First-principles data

We ran DFT-r2SCAN on a freestanding nanowire (growth direction [100], diameter 0.61 nm) of tetragonal NbP (niobium phosphide) [I41md] (6 atoms per unit cell, composition Nb3P3) (remark: not checked against measurements) and found that its excess energy over the bulk crystal (0 K) is 1.195 eV/atom and its excess energy per nominal surface area (0 K) is 1.80 J/m².